Computed values

TaTi<sub>5</sub>C<sub>4</sub>Si<sub>2</sub> (P-3m1, #164), neutral silicon vacancy, 48-atom cell | HSE06 | mean density of states in a window of roughly ±0.4 eV centred on E<sub>F</sub> 0.294 states/eV per atom
Co3PtAl4 (P4/mmm), Si substituting for Al, 1 in 16 | r2SCAN+SOC | mean density of states in a window of roughly ±0.4 eV centred on E<sub>F</sub> 0.451 states/eV per atom
Ca3Ir2B (C2/c), (110) surface, 12.2 Å film | r2SCAN | mean density of states in a window of roughly ±0.2 eV centred on E<sub>F</sub> 0.383 states/eV per atom
orthorhombic perovskite lanthanum manganese oxide, cadmium replacing manganese, 1 in 8 | BEEF-vdW | M<sub>tot</sub> per cell 27 μB | max. atomic spin moment m<sub>s</sub> 3.909 μB
Hf2Zr3Sb3 (P63/mcm), neutral Sb-on-Zr antisite, 32-atom cell | r2SCAN+SOC | mean density of states in a window of roughly ±0.4 eV centred on E<sub>F</sub> 0.575 states/eV per atom
Mg<sub>5</sub>RhAg (P4/mmm, #123), lead replacing silver, 1 in 4 | r2SCAN | cell length a 4.532 Å | cell parameter along the c axis 6.820 Å | ⟨d<sub>NN</sub>⟩ (dopant site, 12-fold coordination) 3.121 Å | atomic volume change ΔΩ/Ω<sub>0</sub> 1.895 %
Ta<sub>2</sub>CSb<sub>2</sub> (R-3m, #166), two-dimensional crystal, 3 layers | MS-B86bl | mean density of states in a window of roughly ±0.2 eV centred on E<sub>F</sub> 0.402 states/eV per atom
Mg<sub>6</sub>In<sub>2</sub>Ga (P-62m, #189) | r2SCAN | formation energy -0.14 eV atom⁻¹
LiRaAgAs<sub>2</sub> (I-4m2, #119), antimony replacing arsenic, 1 in 10 | PBEsol | mean density of states in a window of roughly ±0.4 eV centred on E<sub>F</sub> 0.255 states/eV per atom
ordered In<sub>0.5</sub>Ga<sub>0.5</sub>P<sub>0.75</sub>As<sub>0.25</sub>, (11-20) thin film, about 10 Å thick (on the ordered crystal's own axes) | PBEsol | cell length a 6.963 Å | b-axis length 13.34 Å | nearest-neighbor distance averaged over all atoms 2.421 Å | height difference Δz between the highest and lowest atoms 9.003 Å
Pt<sub>8</sub>Ag(10-10) (P-31m, #162), 8.3 Å film | HSE06 | computed band-gap energy 0.00 eV
Mg<sub>5</sub>Y(10-10) (R32, #155), 9.6 Å film | vdW-DF-C09 | mean density of states in a window of roughly ±0.2 eV centred on E<sub>F</sub> 0.769 states/eV per atom
ordered InSe<sub>0.25</sub>S<sub>1.75</sub> (Cm, #8) | LDA (remark: doubtful: the gap is so narrow that the bands may be inverted) | m<sub>h</sub>* (harmonic average over directions) 0.531 m_0
TaSnS<sub>4</sub> (P2<sub>1</sub>/m, #11), antimony replacing tantalum, 1 in 4 | r2SCAN | mean density of states in a window of roughly ±0.4 eV centred on E<sub>F</sub> 0.242 states/eV per atom
TaWMo<sub>2</sub>Se<sub>8</sub> (Cm, #8), neutral molybdenum antisite on the selenium site (site 8 of 8), 24-atom cell | GFN1-xTB (tight binding) | mean density of states in a window of roughly ±0.4 eV centred on E<sub>F</sub> 0.147 states/eV per atom
V<sub>7</sub>Ge (Pm-3, #200), silicon replacing germanium, 1 in 4 | LDA | mean density of states in a window of roughly ±0.4 eV centred on E<sub>F</sub> 1.064 states/eV per atom
Cs4Rb4TeSe3 (I4mm) | r2SCAN | formation energy -1.26 eV atom⁻¹
Cr<sub>2</sub>CoGaO<sub>6</sub> (R3, #146) | PBEsol | stiffness matrix element C13 176.1 GPa | stiffness matrix element C33 338.2 GPa | stiffness matrix element C44 121.5 GPa | max. atomic spin moment m<sub>s</sub> 2.456 μB | Hill-averaged Poisson ratio 0.307
Ta<sub>2</sub>Ru<sub>5</sub>As (Pbam, #55) | r2SCAN | cell length a 5.423 Å | b-axis length 10.62 Å | cell parameter along the c axis 4.041 Å
Hf<sub>2</sub>TiNi<sub>4</sub>Ge<sub>4</sub> (Immm, #71), neutral germanium antisite on the nickel site, 33-atom cell, from the pure elements | HSE06 (remark: doubtful: it includes the strain energy of another functional's geometry) | energy of formation 2.29 eV
ordered Cd<sub>0.2</sub>Zn<sub>0.8</sub>Te(100) (I-4, #82), 9.7 Å film | r2SCAN | ionization potential (IP) 5.48 eV
Sc2GeS (R-3m), Cl substituting for S, 1 in 7 | MACE-MPA-0 (machine-learned potential) | ΔE<sub>sub</sub> 0.80 eV
LaPSe (Pnma, #62), neutral selenium vacancy, 24-atom cell, from the pure elements | MS1 (remark: doubtful: it includes the strain energy of another functional's geometry) | energy of formation 2.80 eV
CdZn<sub>2</sub>S<sub>3</sub>(11-20) (R3m, #160), 5.8 Å film | r2SCAN | ionization potential (IP) 6.33 eV